Calculated properties

InSbGeTe$_{4}$ in #160, two-dimensional crystal, 2-layer by r2SCAN meta-GGA (remark: doubtful) => ionization energy 5.47 eV
GaAsO4 in C2221, (110) surface, 10.0 Å film by r2SCAN meta-GGA => ionization energy 8.39 eV